First-principles data

crystal & space group & case & method & result \\
\hline
tetragonal YFeSi$_3$ & I4mm, no. 107 & 57Fe Mössbauer spectrum & r2SCAN & isomeric shift of Fe referred to alpha iron -0.06 mm/s; electric quadrupole splitting at the iron nucleus -0.13 mm/s; EFG V$_{zz}$ (Fe) -0.81 ×10²¹ V/m²; Fe quadrupolar asymmetry parameter η$_Q$ 0.00 \\
cubic LiMoFeAl & F$\bar{4}$3m, no. 216 & 57Fe Mössbauer spectrum & r2SCAN & isomeric shift of Fe referred to alpha iron -0.23 mm/s; electric quadrupole splitting at the iron nucleus 0.00 mm/s \\
triclinic Tl$_2$FeF$_6$ & P$\bar{1}$, no. 2 & 57Fe Mössbauer spectrum & r2SCAN & isomeric shift of Fe referred to alpha iron 0.55 mm/s; electric quadrupole splitting at the iron nucleus 0.34 mm/s; EFG V$_{zz}$ (Fe) 1.82 ×10²¹ V/m²; Fe quadrupolar asymmetry parameter η$_Q$ 0.82; Fe spin moment within the atomic sphere 3.94 Bohr magnetons \\
rhombohedral Yb$_2$FeAl$_3$ & R$\bar{3}$m, no. 166 & 57Fe Mössbauer spectrum & r2SCAN & isomeric shift of Fe referred to alpha iron 0.17 mm/s; electric quadrupole splitting at the iron nucleus -0.18 mm/s; EFG V$_{zz}$ (Fe) -1.08 ×10²¹ V/m²; Fe quadrupolar asymmetry parameter η$_Q$ 0.00; Fe spin moment within the atomic sphere 2.85 Bohr magnetons \\